Computed values

| Compound | Symmetry | Case | Functional | Result | measured |
|---|---|---|---|---|---|
| rhombohedral Cd2GeO6Si | R3 | +1.6% uniaxial strain along [0001] | r²SCAN | a-axis lattice constant 4.984 Å; unit cell dimension c 15.25 Å; ρ_calc 6.403 g/cm3; average nearest-neighbor distance 1.893 Å; shortest Cd nearest-neighbour distance 2.189 Å; first-shell Cd bond distance (max.) 2.195 Å | - |
| Nb3Te4 | P63/m | - | r²SCAN | a-axis lattice constant 10.80 Å; unit cell dimension c 3.662 Å; ρ_calc 7.085 g/cm3; average nearest-neighbor distance 2.804 Å; shortest Nb nearest-neighbour distance 2.785 Å; first-shell Nb bond distance (max.) 3.026 Å | a = 10.671, c = 3.647 Å |
| orthorhombic TiSi2 (titanium disilicide) | Immm | - | PBE | a-axis lattice constant 2.965 Å; b lattice parameter 3.413 Å; unit cell dimension c 8.415 Å; ρ_calc 4.056 g/cm3; average nearest-neighbor distance 2.644 Å | TiSi2 (Fddd): density 4.043 g/cm³ |
| monoclinic Cr6O13Rb2 | C2/m | - | PBE+U | a-axis lattice constant 15.66 Å; b lattice parameter 3.922 Å; unit cell dimension c 8.946 Å; β (conventional cell) 100.3 degrees | - |
| HfNb2N3 | I4/mmm | +1% biaxial strain in the (110) plane | r²SCAN | a-axis lattice constant 3.148 Å; unit cell dimension c 13.71 Å; ρ_calc 9.930 g/cm3; average nearest-neighbor distance 2.195 Å; shortest N nearest-neighbour distance 2.178 Å; first-shell N bond distance (max.) 2.465 Å | - |
| cubic Co2SiO4 (cobalt orthosilicate) | Fd-3m | no spin | PBE | a-axis lattice constant 8.011 Å; ρ_calc 5.425 g/cm3; average nearest-neighbor distance 1.783 Å | Co2SiO4 (spinel, Fd-3m): density 5.17 g/cm³; Co2SiO4 (γ (spinel), Fd-3m): a = 8.14 Å (single crystal, X-ray diffraction) |
| rhombohedral AuPd4Zn2Zr | R-3m | - | PBE | a-axis lattice constant 4.508 Å; unit cell dimension c 22.10 Å; ρ_calc 10.82 g/cm3; average nearest-neighbor distance 2.717 Å | - |
| Cd2STe | P3m1 | +4.5% biaxial strain in the (0001) plane | PBEsol | a-axis lattice constant 4.533 Å; unit cell dimension c 6.857 Å; ρ_calc 5.233 g/cm3; average nearest-neighbor distance 2.630 Å; shortest Cd nearest-neighbour distance 2.528 Å; first-shell Cd bond distance (max.) 2.818 Å | - |